First-principles data

Within LDA on r2SCAN+rVV10 geometries, a slab model of the tetragonal ZrO2 (112) surface (P42/nmc, free-standing, 6 cation layers) (indexed with a = 3.6 Å, b = 3.6 Å, c = 5.2 Å, no adsorbates, symmetry imposed) (remark: not checked against measurements; keeps its phase only while its symmetry is held) is found to have an E_surf (mean of both faces) of 1.77 J/m², an E − E(bulk monoclinic P21/c) of 736.7 meV per cation and a magnitude of the vacuum-level step across the film of 0.00 eV. an unsupported (010) nanosheet comprising 6 cationic layers of orthorhombic Pca21-Hf0.5Zr0.5O2 (polarization along the c axis, alternating Hf/Zr layers, coverage of 2 HF per 27 Å² on each surface) was studied in PBEsol on r2SCAN+rVV10 geometries (remark: not checked against measurements), where its E_surf (mean of both faces, relative to the crystal and free HF at 0 K) equals -0.86 J/m², its E_rel w.r.t. monoclinic P21/c bulk and HF(g) at 0 K equals -182.1 meV per cation, its bulk energy difference ΔE, parent phase minus monoclinic (P21/c) phase equals 55.2 meV per cation and its E_ads per HF on the clean slab (negative if exothermic) equals -2.208 eV. a free-standing (001) film of 8 cation layers cut from polar orthorhombic (Pca21) HfO2 (polar axis c, with 1 × (OH⁻ added on the positive face and H⁺ added on the negative face) per 26 Å² cell) was studied in LDA on r2SCAN+rVV10 geometries (remark: not checked against measurements), where its E_surf (mean of both faces, relative to the crystal and free H2O at 0 K) equals 1.37 J/m², its E_rel w.r.t. monoclinic P21/c bulk and H2O(g) at 0 K equals 327.9 meV per cation and its bulk energy difference ΔE, parent phase minus monoclinic (P21/c) phase equals 48.6 meV per cation.